Ti-doped monoclinic Hf0.5Zr0.5O2 (P21/c) with 12.5% of cation sites substituted, epitaxial constraint: polar phase (111), biaxial strain +2%, orientation of lowest energy for this phase, 1 SQS, Hf14Zr14Ti4O64 / r2SCAN+rVV10 / effective coordination number of Ti: 6.1 / mean bond length of Ti: 2.024 Å / effective coordination number of Hf: 6.7 / mean bond length of Hf: 2.122 Å / effective coordination number of Zr: 6.7 / mean bond length of Zr: 2.133 Å
BaTiO3/BaZrO3 superlattice (perovskite structure, (001) orientation), 1/1 superlattice, fully relaxed, space group Amm2 / r2SCAN+rVV10 (remark: not checked against measurements) / effective coordination number of Ti: 4.4 / largest displacement of Ti from its ideal site: 0.24 Å / mean bond length of Zr: 2.088 Å / shortest bond of Zr: 2.064 Å / effective coordination number of Zr: 6 / largest displacement of Zr from its ideal site: 0.06 Å
(Ge,Ti)-codoped Hf0.5Zr0.5O2 in the non-polar Pbcn phase, with Ge on 3.12% and Ti on 3.12% of cation sites, zero stress, one Hf15Zr15GeTiO64 special quasirandom structure (SQS) / r2SCAN+rVV10 / effective coordination number of Ti: 5.7 / mean bond length of Ti: 1.962 Å / effective coordination number of O: 2.9 / mean bond length of O: 2.074 Å